DFT results

Within r²SCAN, Ni9Sn (P-3m1, no. 164) is found to have a bulk elastic modulus of 199 GPa.